Simulation summary

Task: estimate the r2SCAN on r2SCAN+rVV10 geometries result for an N atom (in a molecule with no bond to the surface; bonded to 2 C and Ta; accepting an H bond from O) of intact adsorbed Ta(NMe2)5 on SiO₂ (amorphous, 4.1 surface OH per nm²) (adsorbed at an areal density of 0.69/nm²) (remark: one small patch, and a learned potential made the glass; the surface is metastable, as it has a lower form; at best metastable, as a reacted form is lower).
Answer: atoms-in-molecules (AIM) charge on N in the ground state -1.28 e, N Bader charge (core-hole state, incl. hole charge) -1.20 e and extra electrons in the adsorbate's Bader volumes with the core hole relative to the ground state (overestimate of charge transfer) 0.10

Q: What does r²SCAN give for silicon-site aluminum next to a vacancy on the nitrogen sublattice in β-silicon nitride (0 charge state, on the 3-fold coordinated N site (N–Si = 1.73 Å)) (remark: the vacancy's electrons may be shared out unevenly)?
A: The N Bader charge (mean of 2 atoms, 3.1 Å from defect centre) is -2.30 e, the N Bader charge (mean of 2 atoms, 3.4 Å from defect centre) is -2.30 e and the QTAIM charge of a single N atom 3.6 Å away from the defect centre is -2.30 e.

Q: What does r2SCAN on r2SCAN+rVV10 geometries give for a surface N atom (bonded to 2 H and Al, and to Al of the adsorbate; donating 2 H bonds to N; 0.1 Å above the adsorbate-free surface's top heavy atom) beside intact adsorbed AlMe2(OiPr) on (3NH₂ + NH₃)/AlN(0001) with one adsorbate on each top-layer Al (adsorbed at an areal density of 1.00/nm²) (remark: the slab has an unscreened polarization field)?
A: The atoms-in-molecules (AIM) charge on N in the ground state is -1.76 e and the N Bader charge (core-hole state, incl. hole charge) is -1.50 e.